{"compound": "Bi₄Te₄SeS", "space_group": "P2/m", "method": "HSE06+D3(BJ)", "reciprocal of the direction-averaged inverse hole effective mass [m_0]": 0.086, "modulus of rigidity (Hill average) [GPa]": 27.50, "Hill Young's modulus EH [GPa]": 68.09, "highest zone-center phonon frequency of the computed cell [cm⁻¹]": 192.3, "ΔE_mix vs. R3̄m Bi₂Te₂Se and R3̄m Bi₂Te₂S [meV/atom]": 2.440, "Poisson's ratio (Hill)": 0.238}
{"compound": "ScInAu2O6", "space_group": "P2/m", "method": "DFT-PBEsol", "remark": "doubtful", "reciprocal of the direction-averaged inverse hole effective mass [m_0]": 1.558}
{"compound": "ScIn₂AlN₄", "space_group": "C2/m", "method": "DFT-r2SCAN", "reciprocal of the direction-averaged inverse hole effective mass [m_0]": 0.501}
{"compound": "Li₄AuBr₅", "space_group": "R3m", "method": "TASK", "reciprocal of the direction-averaged inverse hole effective mass [m_0]": 1.901}
{"compound": "In₂Al₂P₃Sb", "space_group": "Pmm2", "method": "EV93", "remark": "doubtful", "reciprocal of the direction-averaged inverse hole effective mass [m_0]": 0.364}
{"compound": "Ba₂MgS₃", "space_group": "Immm", "method": "DFT-PBEsol", "remark": "doubtful", "reciprocal of the direction-averaged inverse hole effective mass [m_0]": 0.718}
{"compound": "SrCuYS₃", "space_group": "Cmcm", "method": "DFT-r2SCAN", "reciprocal of the direction-averaged inverse hole effective mass [m_0]": 0.704}
{"compound": "Ba₂AuP", "space_group": "R3m", "method": "DFT-r2SCAN", "remark": "doubtful", "reciprocal of the direction-averaged inverse hole effective mass [m_0]": 4.606}
{"compound": "Rb₃KO₂", "space_group": "P4̄m2", "method": "TASK", "reciprocal of the direction-averaged inverse hole effective mass [m_0]": 3.702}
{"compound": "YScLu₄Ta₂O₁₄", "space_group": "C2/m", "method": "r2SCAN+D3(BJ)", "reciprocal of the direction-averaged inverse hole effective mass [m_0]": 1.708}
{"compound": "TiSiC₂", "space_group": "R3m", "method": "SOGGA", "reciprocal of the direction-averaged inverse hole effective mass [m_0]": 1.353, "modulus of rigidity (Hill average) [GPa]": 59.47, "Hill Young's modulus EH [GPa]": 161.7, "second-order elastic constant C11 [GPa]": 350.4, "second-order elastic constant C12 [GPa]": 117.3}
{"compound": "Ag3GaP2O8", "space_group": "C2/m", "method": "DFT-PBEsol", "remark": "doubtful", "reciprocal of the direction-averaged inverse hole effective mass [m_0]": 4.263}
{"compound": "RbLiGeF6", "space_group": "P312", "method": "DFT-r2SCAN", "remark": "doubtful", "reciprocal of the direction-averaged inverse hole effective mass [m_0]": 8.222}
{"compound": "half-Heusler NbFeBi", "method": "DFT-PBEsol", "reciprocal of the direction-averaged inverse hole effective mass [m_0]": 0.947, "modulus of rigidity (Hill average) [GPa]": 62.09, "Hill Young's modulus EH [GPa]": 165.4, "second-order elastic constant C11 [GPa]": 300.5, "second-order elastic constant C12 [GPa]": 95.25}
{"compound": "Mg5SSe3Te", "space_group": "R3m", "method": "r2SCAN+rVV10", "reciprocal of the direction-averaged inverse hole effective mass [m_0]": 0.516}
{"compound": "Cs₂SbO₃F", "space_group": "I4mm", "method": "r2SCAN+D3(BJ)", "reciprocal of the direction-averaged inverse hole effective mass [m_0]": 1.472}
{"compound": "ScNbS₄", "space_group": "P2/c", "method": "optB88-vdW", "reciprocal of the direction-averaged inverse hole effective mass [m_0]": 0.289}
{"compound": "TlSeS", "space_group": "P2₁/c", "method": "DFT (LDA)", "reciprocal of the direction-averaged inverse hole effective mass [m_0]": 0.388}
{"compound": "KMg₄P₃", "space_group": "P4/mmm", "method": "DFT-r2SCAN", "remark": "doubtful", "reciprocal of the direction-averaged inverse hole effective mass [m_0]": 0.781}
{"compound": "Rb₂CaMgSb₂", "space_group": "P4̄m2", "method": "DFT-PBEsol", "remark": "doubtful", "reciprocal of the direction-averaged inverse hole effective mass [m_0]": 0.819}
{"compound": "ScY₂AlN₄", "space_group": "P2/m", "method": "TASK", "reciprocal of the direction-averaged inverse hole effective mass [m_0]": 0.400}
{"compound": "Al7PAs5Sb", "space_group": "R3m", "method": "DFT-r2SCAN", "reciprocal of the direction-averaged inverse hole effective mass [m_0]": 0.302}
{"compound": "Cs₂SeF₂Cl₄", "space_group": "I4/mmm", "method": "r2SCAN+SOC", "reciprocal of the direction-averaged inverse hole effective mass [m_0]": 1.853}
{"compound": "MgZnCdSe₃", "space_group": "P1", "method": "DFT-PBEsol", "reciprocal of the direction-averaged inverse hole effective mass [m_0]": 0.291, "modulus of rigidity (Hill average) [GPa]": 18.52, "Hill Young's modulus EH [GPa]": 49.86, "Poisson's ratio (Hill)": 0.346, "longitudinal sound velocity vl (polycrystalline) [km s⁻¹]": 4.058}
{"compound": "half-Heusler NbIrSn", "method": "TASK", "remark": "doubtful", "reciprocal of the direction-averaged inverse hole effective mass [m_0]": 0.669}
{"compound": "NaBeAs", "space_group": "P6̄m2", "method": "DFT-PBEsol", "reciprocal of the direction-averaged inverse hole effective mass [m_0]": 0.516, "modulus of rigidity (Hill average) [GPa]": 29.23, "Hill Young's modulus EH [GPa]": 72.48, "second-order elastic constant C11 [GPa]": 157.7, "second-order elastic constant C12 [GPa]": 37.20}
{"compound": "Co₄SbAs₃S₄", "space_group": "P1", "method": "optB88-vdW+U", "remark": "doubtful", "reciprocal of the direction-averaged inverse hole effective mass [m_0]": 0.368}
{"compound": "AgAl₃P₂Te₂", "space_group": "P4̄m2", "method": "DFT-r2SCAN", "reciprocal of the direction-averaged inverse hole effective mass [m_0]": 0.616}
{"compound": "Y₂H₂SOSe₂", "space_group": "Pm", "method": "mTASK", "remark": "doubtful", "reciprocal of the direction-averaged inverse hole effective mass [m_0]": 0.718}
{"compound": "Cs₂SnGeF₂Br₄", "space_group": "Pm", "method": "DFT (LDA)", "reciprocal of the direction-averaged inverse hole effective mass [m_0]": 0.840}
{"compound": "BeCdSn₂As₄", "space_group": "I4̄2m", "method": "DFT-r2SCAN", "reciprocal of the direction-averaged inverse hole effective mass [m_0]": 0.081}
{"compound": "Ga₇As₆N", "space_group": "I4̄m2", "method": "DFT-r2SCAN", "reciprocal of the direction-averaged inverse hole effective mass [m_0]": 0.110}